Simulation summary

Q: What does r2SCAN give for Mg2Cd4TeSSe4 in C2/m?
A: The ΔHf is -0.86 eV/atom.

Q: What does PBEsol+SOC give for ZrNbAl in P63/mmc?
A: The mean density of states in a window of roughly ±0.2 eV centred on EF is 0.460 states/eV per atom.